Simulation summary

With ωB97X-D3(BJ), we obtain for gaseous MoCl4Br (name: bromotetrachloromolybdenum) a largest chlorine–molybdenum–chlorine bond angle of 171 degrees.